Computed values

BN in F-43m (in tension along [100], other stresses relaxed) was studied in r2SCAN meta-GGA (remark: past the first instability in r2SCAN), where its length of the most stretched B–N bond at 42.5% tensile strain equals 1.823 Å, its length of the most stretched B–N bond at 45% tensile strain equals 1.843 Å, its length of the most stretched B–N bond at 47.5% tensile strain equals 1.863 Å, its length of the most stretched B–N bond at 50% tensile strain equals 1.884 Å and its length of the most stretched B–N bond at 52.5% tensile strain equals 1.904 Å.